compound; space group; case; theory; remark; result
CuBaP2O7; P-1; K on the Ba site (K_Ba), site fraction 1/4; HSE12; -; "calculated highest occupied to lowest unoccupied eigenvalue gap 0.508 eV; total spin magnetic moment of the cell 3 μ_B; largest single-site spin moment (m_max) 0.815 μ_B"
MgZr3O; Pm-3m; B substituting for O, 1 in 8; HSE06; -; calculated highest occupied to lowest unoccupied eigenvalue gap 0.000 eV
MnCl2Br2; P-1; Re on the Mn site (Re_Mn), site fraction 1/6; r2SCAN; -; calculated highest occupied to lowest unoccupied eigenvalue gap 0.170 eV
MoCuO4-III; -; Hf on the Cu site (Hf_Cu), site fraction 1/4; LC-ωPBE; not the ground state; "calculated highest occupied to lowest unoccupied eigenvalue gap 4.508 eV; total spin magnetic moment of the cell 1 μ_B; largest single-site spin moment (m_max) 0.807 μ_B"
Hg3Cd4S6Se; R3m; -; BLYP; -; calculated highest occupied to lowest unoccupied eigenvalue gap 0.000 eV
AuRbS2O8; P-1; neutral interstitial H (H_i), supercell size: 36 atoms; r2SCAN50; -; "calculated highest occupied to lowest unoccupied eigenvalue gap 5.730 eV; total spin magnetic moment of the cell 1 μ_B; largest single-site spin moment (m_max) 0.651 μ_B"
MgTa2O6; P42/mnm; Fe substituting for Mg, 1 in 4; B3LYP; -; "calculated highest occupied to lowest unoccupied eigenvalue gap 2.762 eV; total spin magnetic moment of the cell 4 μ_B; largest single-site spin moment (m_max) 3.583 μ_B"
ordered In0.25Ga0.75As0.75Sb0.25; Pm; neutral Sb on the As site (Sb_As) (next to 3 Ga and 1 In), supercell size: 32 atoms; M06-SX; -; calculated highest occupied to lowest unoccupied eigenvalue gap 0.103 eV
Sn3Ge5SeTe7; P1; neutral Te interstitial, 32-atom cell; TASK; -; calculated highest occupied to lowest unoccupied eigenvalue gap 0.093 eV
Na3GaI4; I4/mmm; Sn substituting for Ga, 1 in 4; HSE06; -; calculated highest occupied to lowest unoccupied eigenvalue gap 0.000 eV
WCl4; C2/m; Br on the Cl site (Br_Cl) (site 1 of 3), site fraction 1/24; GW (G0W0@r2SCAN); -; calculated highest occupied to lowest unoccupied eigenvalue gap 1.379 eV
ordered Hf0.25Zr0.75SSe; P3; Sb on the S site (Sb_S) (next to 1 Hf and 2 Zr), site fraction 1/12; HSE06+D3(BJ); -; "calculated highest occupied to lowest unoccupied eigenvalue gap 0.440 eV; total spin magnetic moment of the cell 1 μ_B; largest single-site spin moment (m_max) 0.322 μ_B"
NbAsO5; P4/n; Ge on the Nb site (Ge_Nb), site fraction 1/8; HSE06; -; "calculated highest occupied to lowest unoccupied eigenvalue gap 2.887 eV; total spin magnetic moment of the cell 1 μ_B; largest single-site spin moment (m_max) 0.758 μ_B"
ordered Sn0.3125Ge0.375Si0.3125; P1; neutral Sn on the Ge site (Sn_Ge) (site 5 of 6), supercell size: 32 atoms; HSE03; -; calculated highest occupied to lowest unoccupied eigenvalue gap 0.149 eV
ordered Ge2.5Si4.5C; Pm; neutral Si on the Ge site (Si_Ge) (next to 2 Ge and 2 Si), supercell size: 32 atoms; rev-vdW-DF2; -; calculated highest occupied to lowest unoccupied eigenvalue gap 0.000 eV
ordered In0.75Ga0.25N; R-3m; neutral vacant N site (Va_N) (next to 3 Ga and 3 In), supercell size: 32 atoms; LDA; -; calculated highest occupied to lowest unoccupied eigenvalue gap 0.000 eV